Simulation summary

PtZn3, (100) film, about 8 Å thick, with Pd for the outermost Pt by HSE06 hybrid DFT (remark: doubtful) → vacuum work function 4.42 eV
Hf2Zr2NbS10 [P3m1], point defect Se_S (site 4 of 10), 1 of 30 replaced by r2SCAN+D3(BJ) → lattice constant a 3.601 Å, cell parameter along the c axis 29.35 Å, mean dopant–neighbour distance over the 3 closest atoms 2.670 Å, change in average atomic volume 0.416 %
molybdenum diphosphide (MoP2) [Cmc2_1], point defect Al_Mo, 1 of 12 replaced by SOGGA → substitution energy 2.83 eV
Ti4Ni7Ge6 [Im-3m], point defect Mn_Ni (6-fold site), 1 of 14 replaced by r2SCAN meta-GGA → density of states within about 0.4 eV of the Fermi energy 0.782 states/eV per atom
dicopper tin trisulfide (Cu2SnS3) [Fdd2], (0 1 0) face, film 11.4 angstroms in thickness by DFT (PBEsol) (remark: doubtful: the gap is so narrow that the bands may be crossed or inverted) → theoretical VBM–CBM gap 0.08 eV
Ra2BiSb3O12 [C2] by PET-MAD-S 1.6 (machine-learned potential) → isotropic aggregate VS 2.498 km s⁻¹, Debye temperature (elastic) 323.8 K
Ir3Zn [I4/mmm] by DFT (PBEsol) (remark: without LO-TO splitting) → highest phonon wavenumber at q = 0 (without LO–TO splitting) 226 cm⁻¹
La2Cu8AlIn [Immm] by WC (remark: doubtful: it includes the strain energy of another functional's geometry) → E_form -0.19 eV atom⁻¹
vanadium(III) oxyfluoride (VOF) [P4_12_12], (0 0 1) face, film 12.1 angstroms in thickness by r2SCAN meta-GGA → net spin moment 0.67 Bohr magnetons per atom
CoPtCu2 [I-4m2] by MACE-MPA-0 (machine-learned potential) → lowest q = 0 optical phonon frequency ν_opt (minus sign if imaginary) 119.5 cm⁻¹
Pb6S2SeTe3 [C2], neutral Se-on-S antisite (site 1 of 2), 36-atom cell by r2SCAN meta-GGA → mean radial displacement of the defect's first coordination shell (positive outward) 0.055 Å, greatest distance moved by any host atom 0.173 Å
CsPdBr3(1 1 0) surface [C2/c], film 6.3 angstroms in thickness by DFT-LDA (remark: doubtful: it includes the strain energy of another functional's geometry) → surface energy γ 0.18 J m-2